ScFe2B2 (I4/mmm) | r2SCAN (remark: the magnetic order is undecided) | magnetic moment 0.69 μB per atom
hexagonal W4Os3B3 (P6_3mc, #186), treated as non-magnetic | r2SCAN | shear modulus 121 GPa | Young's modulus 325 GPa
1T-tantalum diselenide | r2SCAN+rVV10 | formation energy -0.91 eV per atom
CaGd2H6 (I4/mmm) | r2SCAN | largest atomic moment 6.94 μB | magnetisation 1.53 T | size of the spin polarisation at Fermi level 18 % | lead of parallel spins over the best other order 2 meV per magnetic atom
orthorhombic Bi2SiO5 (bismuth metasilicate) (Aem2, #39) | r2SCAN | density 7.88 g/cm³ | energy above competing phases 29 meV/atom | cohesive energy 4.90 eV/atom
LiSr2AlSi2 (Ibam) | r2SCAN | volume 23.9 Å³ per atom
orthorhombic TlAgS (Cmcm, #63) | HSE06 | computed band gap 1.48 eV
hexagonal ScNi2CuZn2 (P6/mmm, #191) | r2SCAN | density 7.09 g/cm³ | cohesive energy 3.66 eV/atom | states at Fermi level 0.45 per eV per atom